Simulation summary

Ag₂Cu₅ (100) (I4/mmm), 6.9 Å film; DFT-PBEsol; specific surface energy 1.59 J/m^2
Pt₂NiCu₉ (0001) (P-3m1), 18.8 Å film; DFT-PBEsol; specific surface energy 1.63 J/m^2
Sc₂ZrO (100) (Cmmm), 4.8 Å film; DFT-PBEsol; specific surface energy 1.32 J/m^2
Sc₃AuO₆ (100) (P-1), 6.4 Å film; r²SCAN+D3(BJ); specific surface energy 1.68 J/m^2
ScNbGe (001) (P4/nmm), 22.1 Å film; DFT (LDA) (remark: doubtful: it includes the strain energy of another functional's geometry); specific surface energy 1.22 J/m^2
PuRh3 (Pm-3m), (111) surface, 9.1 Å film; DFT-HSE06 (remark: doubtful: it includes the strain energy of another functional's geometry); specific surface energy 1.27 J/m^2
CoPt₂Cu₂ (10-11) (R-3m), 9.2 Å film; MACE-MPA-0 (machine-learned potential); specific surface energy 1.76 J/m^2
Ni8In (I4/mmm), (110) surface, 10.7 Å film; PET-OMat-S (machine-learned potential); specific surface energy 2.44 J/m^2
Co5Ga4Al (P4/mmm), (101) surface, 11.1 Å film; DFT-PBEsol; specific surface energy 2.61 J/m^2
β-lead dioxide (001), 5.1 Å film; DFT-r2SCAN; specific surface energy 1.41 J/m^2
Ir₃Ge (101) (I4/mcm), 8.8 Å film; r²SCAN+SOC (remark: doubtful: it includes the strain energy of another functional's geometry); specific surface energy 2.04 J/m^2
YTiF₆ (001) (Fm-3m), 8.2 Å film; DFT-PBEsol; specific surface energy 0.44 J/m^2
Ti₂Rh₃ (001) (I4/mmm), 14.9 Å film; DFT-HSE06 (remark: doubtful: it includes the strain energy of another functional's geometry); specific surface energy 1.65 J/m^2
Hf₁₀Ga₆N (10-11) (P-31m), 8.7 Å film; DFT-PBEsol; specific surface energy 2.12 J/m^2
MgCd₃SSe₃ (010) (Cm), 4.2 Å film; HSEsol (remark: doubtful: it includes the strain energy of another functional's geometry); specific surface energy 0.33 J/m^2
Mg₄Zn₃ (0001) (P6₃/m), 4.6 Å film; MACE-MPA-0 (machine-learned potential); specific surface energy 0.62 J/m^2
Al₃BN₂P₂ (11-20) (P3m1), 8.2 Å film; SCAN+rVV10 (remark: doubtful: it includes the strain energy of another functional's geometry); specific surface energy 0.77 J/m^2
Na₂Fe₂OSe₂ (100) (I4/mmm), 10.0 Å film; HSE12s (remark: doubtful: it includes the strain energy of another functional's geometry); specific surface energy 0.79 J/m^2
Zr₂Sn (001) (Pnma), 18.2 Å film; DFT (LDA) (remark: doubtful: it includes the strain energy of another functional's geometry); specific surface energy 2.03 J/m^2
YScAg₄ (100) (Cmmm), 10.2 Å film; DFT-PBEsol; specific surface energy 1.14 J/m^2
YbMn₂Ge₂ (100) (I4/mmm), 5.8 Å film; HISS (remark: doubtful: it includes the strain energy of another functional's geometry); specific surface energy 1.26 J/m^2
Ti4RuPd (P4/mmm), (101) surface, 11.7 Å film; MACE-MPA-0 (machine-learned potential); specific surface energy 2.19 J/m^2
Rh₃Cu (11-20) (R-3m), 4.0 Å film; BEEF-vdW (remark: doubtful: it includes the strain energy of another functional's geometry); specific surface energy 2.14 J/m^2
Sc₂Pt₂Ga (100) (Immm), 6.3 Å film; DFT-r2SCAN; specific surface energy 1.62 J/m^2